SevenNet-0 (machine-learned potential) gives the (100) surface of CsRbO2 in Imm2 (8.4 Å film) a specific surface energy of 0.29 J m⁻².
PET-OMat-S (machine-learned potential) predicts that the (11-20) surface of GaBN2 in R3m (8.6 Å film) has a specific surface energy of 0.70 J m⁻².